{"compound": "a-InGaZnO4", "system": "Ga atom (neighbours O at 1.82, 1.83, 1.98, 1.98 and 2.15 Å; nearest metal In at 3.03 Å; 2.52 Å from the defect) at interstitial H (charge +1; as a hydroxyl; nearest metals Ga at 2.5 Å, In at 2.7 Å, In at 2.8 Å, Ga at 3.1 Å and In at 3.1 Å)", "method": "HSE06 ΔSCF on r2SCAN geometries", "remark": "not checked against measurements; a learned potential made the glass; without the cell's charged background, about 0.2 eV higher per unit of positive charge", "Ga 2p XPS binding energy shift vs. the mean over Ga atoms in the defect-free film [eV]": 0.24}